Formula, System, Theory, Remark, Isotropic ¹⁹⁹Hg hyperfine coupling a [MHz], Axial ¹⁹⁹Hg hyperfine coupling b (A∥ = a + 2b) [MHz]
cassiterite (tin dioxide), "Hg_{Sn}, charge +1, spin 1/2, about C2h symmetry, nucleus: Hg with 6 O at 2.04 to 2.21 Å, part of the defect, 2.21 Å from the atom with the most spin", r²SCAN on HSE06 geometries, the isotropic part lacks core polarization, -805, 95.6